Within HSE06 hybrid DFT, rhombohedral AlSiS (space group #166) is found to have a calculated band gap of 1.56 eV.

Within r2SCAN meta-GGA, the orthorhombic V4Si2C(001) surface (space group #55) is found to have a surface energy of 2.83 J/m².